DFT results

trichromium silicide in Pm-3n, randomly placed Si atoms on Cr sites, 6.2 per 100 lattice sites, i.e. 8% of the Cr sublattice, ferromagnetic initialization by GGA-PBEsol => shortest Si–Si distance 2.29 Å, minimum interatomic distance r_min for Si-Cr pairs 2.22 Å, shortest Cr–Cr distance 2.18 Å
amorphous Ti60Si15N25, melt-quenched by GGA-PBEsol (remark: a learned potential made the glass) => minimum Si–Si interatomic distance 2.37 Å, shortest d(Si–N) 2.47 Å, shortest d(Si–Ti) 2.39 Å, minimum N–N interatomic distance 2.43 Å, shortest d(N–Ti) 1.92 Å, minimum Ti–Ti interatomic distance 2.44 Å
Ti5Si3 in P63/mcm, randomly placed Ti vacancies, 6.2 per 100 lattice sites, or 10% of the Ti sites, begun with parallel moments by GGA-PBEsol (remark: relaxed without spin) => shortest Si–Si distance 2.65 Å, minimum interatomic distance r_min for Si-Ti pairs 2.48 Å, shortest Ti–Ti distance 2.49 Å
dicobalt silicide in Pnma, antisite disorder, chemical long-range order 0.51 (1 ordered, 0 random), spin-polarized from a ferromagnetic start by GGA-PBEsol (remark: a cell changed shape, which a film might not allow) => shortest Si–Si distance 2.35 Å, minimum interatomic distance r_min for Si-Co pairs 2.18 Å, shortest Co–Co distance 2.30 Å
Ru36Si24O40 (amorphous), melt-and-quench method by GGA-PBEsol (remark: its elements have begun to separate, so it may depend on the cell's size; a learned potential made the glass) => minimum Si–Si interatomic distance 2.33 Å, shortest d(Si–Ru) 2.26 Å, shortest d(Si–O) 1.59 Å, minimum Ru–Ru interatomic distance 2.25 Å, shortest d(Ru–O) 1.85 Å, minimum O–O interatomic distance 2.37 Å